Calculated properties

Al(CH3CH(CH2)CH3)2(acac) adsorbed on Al/Cu-terminated θ-CuAl2(101) (acac: acetylacetonate) was studied in detailed balance with unit sticking on r2SCAN+rVV10//rev-vdW-DF2 (remark: the same calculation in rev-vdW-DF2 missed its lab check on binding energies), where its log10 of the desorption rate constant in s⁻¹ (200 °C) equals 6.8, its log10 of the desorption rate constant in s⁻¹ (300 °C) equals 9.2 and its log10 of the desorption rate constant in s⁻¹ (400 °C) equals 10.9. surface-bound NiCl₂ on aluminum-terminated NiAl(100) was studied in detailed balance with unit sticking on r2SCAN+rVV10//rev-vdW-DF2 (remark: the same calculation in rev-vdW-DF2 missed its lab check on binding energies), where its log10 of the desorption rate constant in s⁻¹ (200 °C) equals -39.3, its log10 of the desorption rate constant in s⁻¹ (300 °C) equals -29.5 and its log10 of the desorption rate constant in s⁻¹ (400 °C) equals -22.6.